rutile SnO2 (space group P42/mnm) by PBEsol → energy difference ΔE with respect to the Cc phase -433.4 meV per atom